Calculated properties

crystal & symmetry & functional & lowest optical-branch frequency at the BZ center (negative for an imaginary mode) [cm^-1] \\
\hline
GeCSi2O8 & #5 & MACE-MPA-0 (machine-learned potential) & 67.24 \\
CuZnO2 & #160 & PBE & 78.16 \\